Calculated properties

Compound & Space group & Case & Theory & Remark & Result \\
\hline
GdBi (gadolinium bismuthide) & Fm$\bar{3}$m & (001) facet, film thickness 12.6 Å & r²SCAN & - & net spin moment 3.50 μB per atom \\
Si$_6$CGe$_5$ & C222 & Al$_\text{Si}$ (next to 1 C), site fraction 1/12 & r²SCAN & doubtful & substitution energy E$_{sub}$ -0.06 eV \\
AlIn$_3$Sc$_4$N$_8$ & R3m & neutral V$_\text{In}$ (site 1 of 3), 48-site supercell & r²SCAN+D3(BJ) & doubtful: the moment doesn't fit the electron count, so bands are partly filled on this k-mesh & total spin magnetic moment of the cell 1.8 μ_B; maximum site-projected spin moment 0.460 μ_B \\
ZnPd$_2$LaMg & I$\bar{4}$m2 & neutral Zn$_\text{Pd}$, 25-site supercell & r²SCAN & - & mean radial shift ⟨Δr⟩ of the defect's first neighbours (negative if inward) -0.027 Å; displacement d$_{max}$ of the most displaced host atom 0.086 Å \\
Ta2NbVN4 & Pmm2 & P substituting for N (next to 1 Nb, 3 Ta and 2 V), 1 in 16 & GGA-PBEsol & - & substitution energy E$_{sub}$ 2.65 eV \\
Sn$_5$NiY$_3$ & P$\bar{6}$2m & - & r²SCAN & - & volume 24.4 A^3/atom \\
GaKSe$_2$ (001) surface & C2/c & film thickness 21.4 Å & SCAN+rVV10 & - & E$_{vac}$ − E$_{CBM}$ 2.73 eV \\
Ti2CoNiSi2 & Pmc21 & (010) surface, 20.7 Å film & GGA-PBEsol & - & surface energy σ 2.86 J/m^2 \\